## isolated system of one neutral antimony atom and one neutral barium atom, lowest electronic state found, unrestricted calculation
scalar-relativistic r2SCAN results
twice the total spin projection (2S_z) at 1.5 Å: 1
twice the total spin projection (2S_z) at 1.6 Å: 1
twice the total spin projection (2S_z) at 1.8 Å: 1
twice the total spin projection (2S_z) at 2 Å: 1
twice the total spin projection (2S_z) at 2.2 Å: 1
twice the total spin projection (2S_z) at 2.4 Å: 1

## isolated system of one neutral iron atom and one neutral antimony atom, lowest electronic state found, unrestricted calculation
scalar-relativistic MP2 results
remark: unlike r2SCAN's
twice the total spin projection (2S_z) at 1 Å: 1
twice the total spin projection (2S_z) at 1.3 Å: 1
twice the total spin projection (2S_z) at 1.8 Å: 5

## isolated system of one neutral arsenic atom and one neutral niobium atom, lowest electronic state found, unrestricted calculation
scalar-relativistic r2SCAN results
twice the total spin projection (2S_z) at 0.3 Å: 2
twice the total spin projection (2S_z) at 0.35 Å: 2
twice the total spin projection (2S_z) at 0.4 Å: 2
twice the total spin projection (2S_z) at 0.45 Å: 2
twice the total spin projection (2S_z) at 0.5 Å: 0.00
twice the total spin projection (2S_z) at 0.6 Å: 0.00

## isolated system of one neutral gallium atom and one neutral indium atom, lowest electronic state found, unrestricted calculation
scalar-relativistic r2SCAN results
twice the total spin projection (2S_z) at 0.3 Å: 2
twice the total spin projection (2S_z) at 0.4 Å: 0.00
twice the total spin projection (2S_z) at 0.45 Å: 0.00
twice the total spin projection (2S_z) at 0.5 Å: 0.00
twice the total spin projection (2S_z) at 0.6 Å: 0.00
twice the total spin projection (2S_z) at 0.7 Å: 0.00

## isolated system of one neutral sodium atom and one neutral calcium atom, lowest electronic state found, unrestricted calculation
scalar-relativistic MP2 results
remark: unlike r2SCAN's
twice the total spin projection (2S_z) at 0.45 Å: 3
twice the total spin projection (2S_z) at 0.7 Å: 1

## isolated system of one neutral niobium atom and one neutral indium atom, lowest electronic state found, unrestricted calculation
scalar-relativistic r2SCAN results
remark: spin-contaminated, so the true ground state's may differ
twice the total spin projection (2S_z) at 0.4 Å: 0.00
twice the total spin projection (2S_z) at 0.45 Å: 0.00

## isolated system of one neutral lithium atom and one neutral tellurium atom, lowest electronic state found, unrestricted calculation
scalar-relativistic r2SCAN results
twice the total spin projection (2S_z) at 0.8 Å: 1
twice the total spin projection (2S_z) at 0.9 Å: 1
twice the total spin projection (2S_z) at 1 Å: 1
twice the total spin projection (2S_z) at 1.1 Å: 1
twice the total spin projection (2S_z) at 1.2 Å: 1
twice the total spin projection (2S_z) at 1.3 Å: 1

## homonuclear pair of neutral silver atoms in isolation, lowest electronic state found, unrestricted calculation
scalar-relativistic r2SCAN results
twice the total spin projection (2S_z) at 2.4 Å: 0.00

## isolated system of one neutral carbon atom and one neutral manganese atom, lowest electronic state found, unrestricted calculation
scalar-relativistic r2SCAN results
twice the total spin projection (2S_z) at 0.35 Å: 1
twice the total spin projection (2S_z) at 0.4 Å: 1
twice the total spin projection (2S_z) at 0.45 Å: 1
twice the total spin projection (2S_z) at 0.5 Å: 1
twice the total spin projection (2S_z) at 0.6 Å: 1
twice the total spin projection (2S_z) at 0.7 Å: 3

## isolated system of one neutral yttrium atom and one neutral cesium atom, lowest electronic state found, unrestricted calculation
scalar-relativistic Hartree-Fock results
remark: unlike r2SCAN's
twice the total spin projection (2S_z) at 0.5 Å: 6
twice the total spin projection (2S_z) at 0.6 Å: 2
twice the total spin projection (2S_z) at 1.2 Å: 4
twice the total spin projection (2S_z) at 1.3 Å: 4
twice the total spin projection (2S_z) at 1.5 Å: 4
twice the total spin projection (2S_z) at 1.6 Å: 2

## an isolated pair of neutral Cl and W atoms, lowest electronic state found, spin-unrestricted
scalar-relativistic LDA results
remark: unlike r2SCAN's
twice the total spin projection (2S_z) at 0.6 Å: 1
twice the total spin projection (2S_z) at 0.8 Å: 1
twice the total spin projection (2S_z) at 1.8 Å: 3

## isolated system of one neutral bromine atom and one neutral tungsten atom, lowest electronic state found, unrestricted calculation
scalar-relativistic ωB97M-V results
remark: unlike r2SCAN's
twice the total spin projection (2S_z) at 1.5 Å: 3
twice the total spin projection (2S_z) at 1.8 Å: 3

## isolated system of one neutral silicon atom and one neutral thallium atom, lowest electronic state found, unrestricted calculation
scalar-relativistic Hartree-Fock results
remark: unlike r2SCAN's
twice the total spin projection (2S_z) at 1.8 Å: 3

## isolated system of one neutral cesium atom and one neutral gold atom, lowest electronic state found, unrestricted calculation
scalar-relativistic r2SCAN results
twice the total spin projection (2S_z) at 0.4 Å: 4
twice the total spin projection (2S_z) at 0.45 Å: 4
twice the total spin projection (2S_z) at 0.5 Å: 2
twice the total spin projection (2S_z) at 0.6 Å: 4
twice the total spin projection (2S_z) at 0.7 Å: 4
twice the total spin projection (2S_z) at 0.8 Å: 4

## an isolated pair of neutral Al and Co atoms, lowest electronic state found, spin-unrestricted
scalar-relativistic r2SCAN results
remark: spin-contaminated, so the true ground state's may differ
twice the total spin projection (2S_z) at 1 Å: 0.00
twice the total spin projection (2S_z) at 1.8 Å: 2

## isolated system of one neutral sulfur atom and one neutral cadmium atom, lowest electronic state found, unrestricted calculation
scalar-relativistic r2SCAN results
twice the total spin projection (2S_z) at 2 Å: 0.00
twice the total spin projection (2S_z) at 2.2 Å: 0.00

## isolated system of one neutral carbon atom and one neutral cadmium atom, lowest electronic state found, unrestricted calculation
scalar-relativistic r2SCAN results
twice the total spin projection (2S_z) at 1 Å: 2
twice the total spin projection (2S_z) at 1.1 Å: 2
twice the total spin projection (2S_z) at 1.2 Å: 2
twice the total spin projection (2S_z) at 1.3 Å: 2
twice the total spin projection (2S_z) at 1.4 Å: 2
twice the total spin projection (2S_z) at 1.5 Å: 2

## isolated system of one neutral aluminum atom and one neutral manganese atom, lowest electronic state found, unrestricted calculation
scalar-relativistic MP2 results
remark: unlike r2SCAN's
twice the total spin projection (2S_z) at 0.9 Å: 0.00
twice the total spin projection (2S_z) at 1 Å: 0.00
twice the total spin projection (2S_z) at 1.2 Å: 2
twice the total spin projection (2S_z) at 1.3 Å: 2
twice the total spin projection (2S_z) at 1.4 Å: 2

## isolated system of one neutral cobalt atom and one neutral platinum atom, lowest electronic state found, unrestricted calculation
scalar-relativistic r2SCAN results
twice the total spin projection (2S_z) at 0.9 Å: 3
twice the total spin projection (2S_z) at 1 Å: 3
twice the total spin projection (2S_z) at 1.1 Å: 3
twice the total spin projection (2S_z) at 1.2 Å: 3
twice the total spin projection (2S_z) at 1.3 Å: 3
twice the total spin projection (2S_z) at 1.4 Å: 3

## isolated system of one neutral neon atom and one neutral rhenium atom, lowest electronic state found, unrestricted calculation
scalar-relativistic r2SCAN results
twice the total spin projection (2S_z) at 3.25 Å: 5

## isolated system of one neutral lithium atom and one neutral tungsten atom, lowest electronic state found, unrestricted calculation
scalar-relativistic Hartree-Fock results
remark: unlike r2SCAN's
twice the total spin projection (2S_z) at 0.4 Å: 3
twice the total spin projection (2S_z) at 1.4 Å: 5
twice the total spin projection (2S_z) at 1.5 Å: 5

## isolated system of one neutral chlorine atom and one neutral rhenium atom, lowest electronic state found, unrestricted calculation
scalar-relativistic r2SCAN results
twice the total spin projection (2S_z) at 1.3 Å: 0.00
twice the total spin projection (2S_z) at 1.4 Å: 2
twice the total spin projection (2S_z) at 1.5 Å: 4
twice the total spin projection (2S_z) at 1.6 Å: 4
twice the total spin projection (2S_z) at 1.8 Å: 4
twice the total spin projection (2S_z) at 2 Å: 4

## isolated system of one neutral iron atom and one neutral silver atom, lowest electronic state found, unrestricted calculation
scalar-relativistic Hartree-Fock results
remark: unlike r2SCAN's
twice the total spin projection (2S_z) at 1.4 Å: 5
twice the total spin projection (2S_z) at 2 Å: 5
twice the total spin projection (2S_z) at 2.2 Å: 5

## isolated system of one neutral potassium atom and one neutral platinum atom, lowest electronic state found, unrestricted calculation
scalar-relativistic r2SCAN results
twice the total spin projection (2S_z) at 0.7 Å: 1
twice the total spin projection (2S_z) at 0.8 Å: 1
twice the total spin projection (2S_z) at 0.9 Å: 1
twice the total spin projection (2S_z) at 1 Å: 1
twice the total spin projection (2S_z) at 1.1 Å: 1
twice the total spin projection (2S_z) at 1.2 Å: 1